Calculated properties

Crystal	Space group	Case	Theory	Remark	Result
PbO	I4/m	+2.4% shear strain between [100] and [001]	rVV10	-	total energy per atom referenced to zero strain 0.241 meV per atom; shear stress 0.139 GPa
FeAlGa	Fdd2	-	SOGGA	-	compression modulus 164 GPa
C1 Si2 W2 Y1	No. 123	-	r2SCAN meta-GGA	-	crystal density 9.315 g/cc; ⟨dNN⟩ 2.269 Å; cell parameter a 4.198 Å; lattice constant c 5.308 Å; mean W-site bond distance (CN = 2) 2.099 Å
Mg1 Ni1 Y2	No. 123	fixed Y2NiZn cell	LDA (VWN)+SOC	-	computed bandgap 0.0 eV
Ga2 In2 S3 Se1	No. 156	-	DFT-LDA	-	E_form -0.6 eV per atom
AcAg2BSe4	I222	-	AM05	doubtful: it includes the strain energy of another functional's geometry	E_form -0.7 eV per atom
Se2 V1	No. 61	-	DFT (PBEsol)	without LO-TO splitting	ω_max(Γ) 266 1/cm
Ba3 Bi2 O5 Se1	No. 123	fixed Ba3In2O5Se cell	SevenNet-0 (machine-learned potential)	without LO-TO splitting	ω_max(Γ) 546 1/cm